the aqueous reaction H3PO4 + [BF(OH)2(OSiH3)]⁻ → [P(O)(OH)2(OBF(OH)2)]⁻ + SiH3(OH), undissociated molecules at 1 mol/L in pure water, no explicit solvent / DLPNO-CCSD(T)/CBS//B3LYP-D4 plus ωB97M-V/SMD solvation (remark: checked against only a few measurements) / Gibbs energy of reaction at 25 °C: -34.9 kJ/mol